Calculated properties

Within PBE, CoFeZr₂Sb₂ in I4̄2d, no. 122 is found to have a largest atomic moment of 1.12 μB, a magnetisation of 0.10 T, a size of the spin polarisation at Fermi level of 99 % and a lead of parallel spins over the best other order of 12 meV per magnetic atom.

Within PBE, GaZnMn₂ in P4/mmm, no. 123 is found to have a formation energy of -0.04 eV per atom.